Simulation summary

DFT-r2SCAN predicts that a Zn atom (bonded to 4 O; 3.87 Å from the defect) at an O vacancy (charge 0; the missing O was bonded to 1 In and 3 Zn; nearest metals In at 1.8 Å, Zn at 1.9 Å, Zn at 2.1 Å, Zn at 2.7 Å and Zn at 3.7 Å) in amorphous In-Ga-Zn oxide (In:Ga:Zn = 5:1:6) (remark: such values missed their lab check; a learned potential made the glass) has a zinc-67 quadrupolar coupling C_Q of 19.8 MHz and an EFG asymmetry parameter η of 0.20.
ωB97M-V/SMD//B3LYP-D4 predicts that the intermediate in the aqueous cleavage of the Si-O bond of Si(OH)3-OH by water (1 further explicit water, in pure water, associative path; at this point: adduct) has a Si–O(leaving group) Wiberg bond index of 0.64, a central Si atomic charge (IAO) of 1.89 e and a charge of the departing O atom in the intrinsic atomic orbital basis of -0.95 e.
DD-RSH-CAM predicts that C_{i} in molybdenite (MoS2) in P6_3/mmc, #194 (remark: a lower state may be missing; a charge may not be stable; this method missed its lab check) has a lower limit of the stable charge states of -2 e.
r²SCAN+rVV10//rev-vdW-DF2 predicts that the reaction CoCp(CO)2* → Co(CO)2* + (Cp)* on Co/Si-terminated CoSi(100) precovered with 1.9 (Cp) per nm² (1.56 nm² surface supercell) (remark: the same calculation in rev-vdW-DF2 missed its lab check on clean surfaces' barriers; the barrier may be far too high, as the path may not begin at the reactant's lowest pose; the energy of spin polarization is rev-vdW-DF2's; the slab's lower magnetic state isn't used) has an apparent activation energy relative to the gas-phase reactant of -1.41 eV.